Simulation summary

[r2SCAN] CaBe2N2 (No. 140): E_form = -1.27 eV atom⁻¹
[r2SCAN] BaTa2V2O11 (No. 166) (remark: has imaginary modes; without LO-TO splitting): ω_max(Γ) = 1050 cm^-1
[r2SCAN] Ba2PrSbO6 (No. 148): nearest-neighbour bond length d(Sb–O) = 2.00 angstrom, nearest-neighbour bond length d(Pr–O) = 2.35 angstrom, nearest-neighbour bond length d(Ba–O) = 2.78 angstrom
[r2SCAN] monoclinic arsenic triselenide (No. 14): hole Fröhlich polaron binding energy = 13 meV, binding energy Eb of the Frohlich electron polaron = 12 meV